Simulation summary

r²SCAN predicts that Ga2Ba2Ge2P (C2/m, no. 12) has a wavelength (dip in reflectance) of 480 nm and a reflectance (dip in reflectance) of 46 %.
r2SCAN+rVV10 gives BaSc2Bi2O (P4/mmm) a wavelength (dip in reflectance) of 700 nm and a reflectance (dip in reflectance) of 33 %.
r²SCAN gives Ga3Hf (Pm-3m, no. 221) a wavelength (dip in reflectance) of 530 nm and a reflectance (dip in reflectance) of 55 %.
r²SCAN gives Au3AgCa2 (Cm, no. 8) a wavelength (dip in reflectance) of 720 nm and a reflectance (dip in reflectance) of 45 %.
r²SCAN predicts that RuFe4Sc (F-43m, no. 216) has a wavelength (dip in reflectance) of 480 nm and a reflectance (dip in reflectance) of 51 %.
r2SCAN+rVV10 predicts that ZnIrCaSr (R3m, no. 160) has a wavelength (dip in reflectance) of 600 nm and a reflectance (dip in reflectance) of 46 %.
r²SCAN gives AlIr2NbLa (I-4m2, no. 119) a wavelength (dip in reflectance) of 570 nm and a reflectance (dip in reflectance) of 45 %.
r²SCAN gives Al5La4Sr (P4/mmm, no. 123) a wavelength (dip in reflectance) of 580 nm and a reflectance (dip in reflectance) of 57 %.
r²SCAN predicts that HfTa4Mo5 (P4/mmm) has a wavelength (dip in reflectance) of 450 nm and a reflectance (dip in reflectance) of 47 %.
r2SCAN+rVV10 gives CrMnS4 (C2/m, no. 12) a wavelength (dip in reflectance) of 540 nm and a reflectance (dip in reflectance) of 34 %.
r²SCAN predicts that Au3Zr (Pmmn, no. 59) has a wavelength (dip in reflectance) of 420 nm and a reflectance (dip in reflectance) of 39 %.
r²SCAN gives La4O3N (Pm-3m, no. 221) a wavelength (dip in reflectance) of 430 nm and a reflectance (dip in reflectance) of 8 %.